## a Si vacancy near the interface of SiO2 on Si(110), 1.0 Å into the Si from interface 1, at a site bonded to 1 O + 3 Si
HISS results
remark: one site in one model; one charge is only metastable; includes a wider rearrangement of the stack; the same calculation in HSE06 missed its lab check
ε(-1/-2) − E_VBM, Si: 1.94 eV